Simulation summary

1. KEuHfNbO6 (space group F-43m): PET-OMat-S (machine-learned potential) lowest optical phonon at the zone centre (negative if imaginary) -127.7 cm⁻¹
2. SnGe$_{2}$O$_{6}$ (space group C2/c, No. 15), +1% biaxial strain in the (001) plane, other dimensions held: rigid-ion Morse (force field) lowest optical phonon at the zone centre (negative if imaginary) 107.6 cm⁻¹
3. antimony(III) telluride (space group R$\bar{3}$m, No. 166): PBE+D3(BJ) lowest optical phonon at the zone centre (negative if imaginary) 52.01 cm⁻¹
4. Ni$_{2}$PCl (space group P$\bar{4}$m2, No. 115): BLYP lowest optical phonon at the zone centre (negative if imaginary) 101.2 cm⁻¹
5. hexagonal cadmium sulphide: LDA lowest optical phonon at the zone centre (negative if imaginary) 40.98 cm⁻¹
6. MgTiB4 (space group Pmmm): SevenNet-0 (machine-learned potential) lowest optical phonon at the zone centre (negative if imaginary) 214.4 cm⁻¹
7. ordered InSe$_{0.5}$S$_{0.5}$, ultrathin sheet: PET-OMAD-S (machine-learned potential) lowest optical phonon at the zone centre (negative if imaginary) 31.66 cm⁻¹
8. SbTaBr8 (space group P2/m): optB88-vdW lowest optical phonon at the zone centre (negative if imaginary) -30.43 cm⁻¹
9. HfW2N3 (space group P-3m1): PET-MAD-S 1.6 (machine-learned potential) lowest optical phonon at the zone centre (negative if imaginary) -77.38 cm⁻¹
10. HfGeO4 (space group Cmmm): WC lowest optical phonon at the zone centre (negative if imaginary) 114.3 cm⁻¹
11. PbCdSSe (space group R3m): PET-OMAD-S (machine-learned potential) lowest optical phonon at the zone centre (negative if imaginary) 64.89 cm⁻¹
12. WNbTiN$_{3}$ (space group P3m1, No. 156): SevenNet-0 (machine-learned potential) lowest optical phonon at the zone centre (negative if imaginary) 85.29 cm⁻¹
13. Zn$_{2}$HgSeTe$_{2}$ (space group P3m1, No. 156), -1.2% biaxial strain in the (0001) plane: PET-OMat-S (machine-learned potential) lowest optical phonon at the zone centre (negative if imaginary) 21.89 cm⁻¹
14. ordered Ge$_{0.5}$Si$_{0.5}$C (space group P$\bar{4}$m2, No. 115), -0.75% biaxial strain in the (001) plane: PBE lowest optical phonon at the zone centre (negative if imaginary) 281.8 cm⁻¹, mean electronic relative permittivity 7.520
15. bismuth niobate (space group Cmmm, No. 65): PBE lowest optical phonon at the zone centre (negative if imaginary) -208.0 cm⁻¹
16. In$_{3}$P$_{2}$Sb (space group I$\bar{4}$m2, No. 119): PBEsol lowest optical phonon at the zone centre (negative if imaginary) 38.88 cm⁻¹